Simulation summary

Task: estimate the RPBE//rev-vdW-DF2 result for the reaction Cu(hfac)(cod)(g) + 11/6 [AlH(CH3)2]3(g) → CuAl2(s) + AlH2(hfac)(g) + 5/2 Al(CH3)3(g) + cod(g) + 7/2 CH4(g) (cod: 1,5-cyclooctadiene, hfac: hexafluoroacetylacetonate) (remark: this method missed its lab check, putting depositions too far uphill).
Answer: electronic contribution to the reaction energy -2.38 eV, ΔrG at 200 °C, pi = 1 bar for every gas -5.65 eV, ΔrG at 300 °C, pi = 1 bar for every gas -6.33 eV and ΔrG at 400 °C, pi = 1 bar for every gas -6.98 eV

Q: What does r2SCAN give for ruthenium (Ru) [Fm-3m, no. 225] (under (001)[110] shear, all other stress components relaxed)?
A: The lowest phonon frequency on a small supercell's q-grid at shear strain γ = 3.5% (zone-center acoustic modes omitted, negative for an unstable mode) is 2.50 THz.

Task: estimate the r2SCAN with half a core hole result for an O atom (neighbours Zn at 1.94 Å (which has 3 O), Zn at 1.97 Å (4 O), Zn at 1.99 Å (3 O), Zn at 2.03 Å (4 O); 2.61 Å from the defect) at an O vacancy (charge 0; the missing O was bonded to 2 In and 2 Zn; nearest metals In at 1.7 Å, Zn at 1.7 Å, In at 2.4 Å, Zn at 2.7 Å and Zn at 3.1 Å) in amorphous In-Ga-Zn-O (In:Ga:Zn = 5:1:6) (smeared by 1 eV, energy axis anchored to the peak position measured for ZnO) (remark: such values missed their lab check; a learned potential made the glass).
Answer: O K-edge XANES onset energy at σ = 0.25 Mb 531.68 eV, O K-edge XAS intensity-weighted average energy (IWAE, 528–548 eV) 538.56 eV, O K-edge NEXAFS peak position (1st of 2) 535.3 eV and O K-edge absorption peak energy (2nd of 2 peaks) 538.3 eV

Task: estimate the r2SCAN+rVV10 result for a RhAl(001)/PbZr0.5Ti0.5O3(001)/RhAl(001) capacitor (P4mm film, Rh-terminated electrodes) under short-circuit boundary conditions (17 cation planes thick, ending in PbO, ordered alloy, CsCl-type RhAl strained to fit the film, abrupt single-domain model) (remark: not checked against measurements; the electrode is strained by up to 5.2%).
Answer: out-of-plane polarisation at the film centre normalised to the bulk value 98 %

Task: estimate the LAK ΔSCF on r2SCAN geometries result for an In atom (with a share of the trapped electrons; neighbours O at 2.12, 2.21, 2.22 and 2.34 Å; H at 2.11 Å; nearest metal Ga at 2.53 Å; 1.82 Å from the defect) at an O vacancy holding one H (charge -1; as H on metal; the missing O was bonded to 2 In and 1 Ga; nearest metals Ga at 1.7 Å, In at 1.8 Å, In at 2.2 Å, Ga at 3.1 Å and Ga at 3.4 Å) in amorphous In-Ga-Zn oxide (In:Ga:Zn = 3:2:1) (remark: not checked against measurements; a learned potential made the glass; it may ionize in a larger cell; metals trap two of the electrons, and in HSE06 such forms are almost never as stable as charge +1; without the cell's charged background, about 0.2 eV higher per unit of positive charge).
Answer: core-electron binding energy shift ΔCEBE of In 3d from the In mean in the defect-free film -0.51 eV

Q: What does r2SCAN-D4//ωB97X-D3(BJ) give for GeCl4 + Ga(CH3)3 → GeCl3CH3 + Ga(CH3)2Cl (gas-phase ligand exchange) (remark: not checked against measurements)?
A: The enthalpy of activation at 298 K (singlet pathway, from separated reactants) is 65.5 kJ mol⁻¹.

Task: estimate the r2SCAN result for an H atom (neighbours In at 1.87 Å (which has 5 O), In at 2.08 Å (3 O), In at 2.38 Å (5 O); nearest O at 2.48 and 2.66 Å) at an O vacancy holding one H (charge -1; as H on metal; the missing O was bonded to 3 In; nearest metals In at 1.7 Å, In at 1.9 Å, In at 2.2 Å, In at 3.3 Å and In at 3.7 Å) in In2O3 (amorphous) (remark: such values missed their lab check, which had only other elements; a learned potential made the glass; the structure isn't a minimum in HSE06; it may ionize in a larger cell; metals trap two of the electrons, and in HSE06 such forms are almost never as stable as charge +1).
Answer: quadrupolar coupling C_Q(²H) 0.039 MHz and EFG tensor asymmetry 0.47

Q: What does r2SCAN+rVV10 give for the reaction NH2* + H2S → SH* + NH3 (surface group's replacement) on amorphous Si2N2O with 1.7 NH2, 3.4 OH and 3.4 NH per nm² (calculated in a cell of 1.18 square nanometers) (remark: one patch of a glass that a learned potential made)?
A: The calculated thin-slab band gap including surface states before the reaction is 4.44 eV and the calculated thin-slab band gap including surface states at the transition state is 3.91 eV.

Q: What does binary-encounter-Bethe (BEB) theory on Hartree-Fock orbitals with an ωB97M-V threshold give for gaseous SiH2(NHtBu) (name: (tert-butylamido)dihydridosilicon) (remark: this method missed its lab check)?
A: The maximum total electron ionization cross section σ_max is 16.7 Å².

Q: What does LAK ΔSCF on r2SCAN geometries give for an O atom (of a hydroxyl; neighbours In at 2.15 Å (which has 6 O), In at 2.16 Å (6 O); H at 0.969 Å; 0.97 Å from the defect) at interstitial H (charge +1; as a hydroxyl; nearest metals In at 2.5 Å, In at 2.6 Å, In at 2.8 Å, Ga at 2.9 Å and In at 3.0 Å) in a-InGaO (In:Ga = 2:1) (remark: a learned potential made the glass; includes a lasting rearrangement of the glass; without the cell's charged background, about 0.2 eV higher per unit of positive charge)?
A: The core-electron binding energy shift ΔCEBE of O 1s from the O mean in the defect-free film is 1.71 eV.

Q: What does harmonic transition-state theory on RPBE//rev-vdW-DF2 give for CHCHCHC* → CCHCHC* + H* on Ir(100)?
A: The base-10 logarithm of the forward reaction rate constant in s⁻¹ at 200 °C is 8.1, the base-10 logarithm of the forward reaction rate constant in s⁻¹ at 300 °C is 9.1, the base-10 logarithm of the forward reaction rate constant in s⁻¹ at 400 °C is 9.7 and the log10 of the backward rate constant in site⁻¹ s⁻¹ at 300 °C and unit coverages is 6.3.

Task: estimate the r2SCAN+rVV10 result for a gain peak (mostly the rock of CH3 bonded to N) in the infrared difference spectrum (after less before, reacting groups only, field normal to the surface, 20 cm-1 line width) of the step SiMe3(NMe2) → SiMe3* + NMe2* on bare Cu(110) (1.1 nm² cell) (remark: such values missed their lab check in r2SCAN+rVV10; the product may have lower forms).
Answer: vibrational frequency in the harmonic approximation 1225 1/cm

Q: What does finite-field PBEsol give for those unreacted O-H bonds that were held in place (5 per cell) around the step O-H* + SiMe3(NMe2) → O-SiMe3* + HNMe2 on hydroxylated monoclinic HfO2(001), with 7.6 bridging OH per nm² (1.1 nm² cell) (remark: not checked against measurements; the product may have lower forms; each bond is taken as a local mode)?
A: The total IR intensity of their stretching modes after the reaction step (electric field normal to the surface) is 20 km/mol.

Q: What does DD-r2SCAN give for the complex formed by a P-on-Si substitution and a Mg-on-Si substitution (P_Si–Mg_Si) in α-quartz silica (total spin moment of 1 μB in the 0 charge state and 0 μB in the -1 charge state)?
A: The generalised configuration coordinate offset ΔQ between the 0 and -1 charge states is 2.69 amu^½ Å and the largest atom displacement on changing charge state, 0/-1 is 0.22 Å.

Q: What does PBEsol give for tetragonal (P42/nmc) HfO2 co-doped with 6.25 at.% Si and 6.25 at.% Ti (cation basis) (0 GPa, Hf28Si2Ti2O64 quasirandom supercell, single configuration) (remark: the same calculation in r2SCAN+rVV10 missed its lab check; the tetragonal cell is distorted, and is tetragonal only on average; the cell is held, and may deform if free)?
A: The mean static k value at fixed strain is 50.6, the smallest eigenvalue of the static εr tensor at zero strain change is 19.9, the intermediate principal value of the clamped static dielectric tensor is 63.3 and the ε_max^S (static, largest principal value) is 68.7.

Q: What does ωB97X-D3(BJ) give for the gas-phase transition state for the protolysis WOCl4 + HN(CH3)2 → WO(N(CH3)2)Cl3 + HCl (singlet PES)?
A: The interatomic distance R(H-Cl) of the incipient bond is 1.43 Å and the Mayer bond order of the incipient H···Cl bond is 0.69.

Q: What does detailed balance with unit sticking on RPBE//rev-vdW-DF2 give for adsorbed SiH2Br2 on Sc–Si-terminated ScSi(010) (lattice constants ordered c < a < b) (remark: the same calculation in rev-vdW-DF2 missed its lab check on binding energies; an adsorbate has partly split; some starts fell apart, so it may be short-lived)?
A: The log10 of the desorption rate constant in s⁻¹ at 200 °C is -6.7, the log10 of the desorption rate constant in s⁻¹ at 300 °C is -2.8 and the log10 of the desorption rate constant in s⁻¹ at 400 °C is -0.1.

Task: estimate the r2SCAN result for an ordered alloy with Mn on 1 of 8 In sites in InP [F-43m] (neutral In7MnP8 cell of symmetry F-43m, in tension along [111], other stresses relaxed).
Answer: σ_true at 15% tensile strain 12.4 GPa, σ_true at 17.5% tensile strain 13.0 GPa, σ_true at 20% tensile strain 12.8 GPa and σ_true at 22.5% tensile strain 11.2 GPa

Q: What does r2SCAN give for an In atom (bonded to 6 O; to 7 O without the defect; 2.59 Å from the defect) at an O vacancy (charge +2; the missing O was bonded to 2 In and 2 Ga; nearest metals Ga at 2.0 Å, Ga at 2.1 Å, In at 2.6 Å, In at 2.7 Å and In at 3.6 Å) in amorphous In-Ga oxide (In:Ga = 3:1) (remark: not checked against measurements; a learned potential made the glass; without the cell's charged background, about 0.2 eV higher per unit of positive charge; with the core hole its sign may differ)?
A: The In 1s binding energy shift without final-state effects, relative to the In average in the defect-free film is -0.37 eV and the initial-state contribution to the In 1s binding energy shift, referenced to the same atom with no defect present is -0.05 eV.

Task: estimate the r2SCAN result for the complex formed by an O vacancy defect and a N-on-O substitution (Vac_O–N_O) in hafnium silicate (HfSiO4) [I4_1/amd, no. 141] (charge state +3).
Answer: q_Bader(O) for one atom 1.8 Å from the defect center -1.09 e, q_Bader(Hf) for one atom 2.0 Å from the defect center 2.64 e, q_Bader(Hf) for one atom 2.1 Å from the defect center 2.71 e, q_Bader(O) for one atom 2.6 Å from the defect center -1.47 e, q_Bader(O) for one atom 2.7 Å from the defect center -1.48 e and q_Bader(O) for one atom 2.8 Å from the defect center -1.46 e

Q: What does harmonic transition-state theory on RPBE//rev-vdW-DF2 give for the surface reaction SiH3CH3* → SiH2CH3* + H* on silicon-terminated NiSi2(111) precovered with 5.2 CH2CHCH2/nm² (1.15 nm² of surface per periodic cell) (remark: the surface itself rearranges; the layer has a lower arrangement that the search missed; the search may have missed a lower arrangement of the layer; the reactant is unbound in this method, so this means little)?
A: The base-10 logarithm of the forward reaction rate constant in s⁻¹ at 200 °C is -12.0, the base-10 logarithm of the forward reaction rate constant in s⁻¹ at 300 °C is -8.1 and the base-10 logarithm of the forward reaction rate constant in s⁻¹ at 400 °C is -5.3.

Task: estimate the RPBE//r2SCAN+rVV10 result for the reaction Al* + DME(g) → Al(DME)* (DME = 1,2-dimethoxyethane) at a top Al atom (originally bonded to 3 F and 3 O) on surface-fluorinated α-Al2O3(0001), 10.2 F nm⁻² (surface: rebuilt, cell area: 1.37 nm²) (remark: not checked against measurements; a state may be metastable; the surface has many rebuilt forms, and lower ones may exist).
Answer: energy change on ligand uptake -0.64 eV

Q: What does r2SCAN+rVV10 give for Pca2₁ ZrO2 with 6.25% Ce on the cation sites (film orientation (001), +2% biaxial strain, single quasi-random Zr30Ce2O64 supercell, lowest unconstrained path located for switching 32 formula units) (remark: not checked against measurements; the path passes a structure below both polar states)?
A: The energy barrier for polarization reversal is 16.4 meV per formula unit.

Q: What does r2SCAN on HSE06 geometries give for the complex formed by a F interstitial defect and a Nb-on-Zr substitution (F_i–Nb_Zr) in m-zirconia (charge -2, spin 1, about C1 symmetry, nucleus: Nb with 7 O at 2.07 to 2.35 Å, part of the defect and with the most spin)?
A: The Voronoi spin population of the atom is 1.385 electrons.